First-principles data

According to PBEsol+DMFT, TiNbO4 (space group I-4m2) has a largest lasting moment of a d shell in the paramagnet of 0.736 μB, a largest instantaneous moment of a d shell of 1.350 μB and a mass enhancement of the quasiparticles of 2.984.
At the DFT-PBEsol level, Cd₂Mg₂S₃Se (space group R3m) shows a lowest optical phonon at the zone centre (negative if imaginary) of 35.70 cm⁻¹, a mean electronic relative permittivity of 5.290, a long-wavelength refractive index (mean over directions) of 2.300 and a birefringence (extraordinary less ordinary index) of -0.028.
At the SCAN+rVV10 level, LaHI₂ (space group P6₃/mmc) (remark: doubtful: it includes the strain energy of another functional's geometry) shows an energy of formation of -1.67 eV per atom.
At the N12 level, BaGa2Te4 (space group P4/nbm) shows an energy of formation of -0.76 eV per atom.
At the DFT-PBEsol level, CaAuSi2 (space group P63/mmc) shows a lowest optical phonon at the zone centre (negative if imaginary) of 35.93 cm⁻¹.
At the DFT-r2SCAN level, Hf₂TaC₂ (space group R3̄m) shows an energy of formation of -0.85 eV per atom.
At the LDA+SOC level, CSi3 (space group P-6m2) shows a density of states within about 0.2 eV of the Fermi level of 0.164 states/eV per atom.
According to DFT-r2SCAN, CdMnSe₂ (space group Pmm2) (remark: not the ground state) has a volume of 27.2 Å³ per atom.
At the HISS+SOC level, Mo₃RhPt₂ (space group P4/mmm) (with the lattice vectors of Ta₃RhPt₂) shows a computed band gap of 0.00 eV.
According to DFT-PBEsol, BaCaZnSb₂ (space group Cmc2₁) has a lowest optical phonon at the zone centre (negative if imaginary) of 49.70 cm⁻¹.
According to DFT-PBEsol, V₄In₂CO (space group P3̄m1) has a resistivity at 300 K of 60.0 μΩ cm.
At the HSE12s level, ordered GaP₀.₂₅Sb₀.₇₅ (space group P4̄m2) shows a computed band gap of 0.84 eV.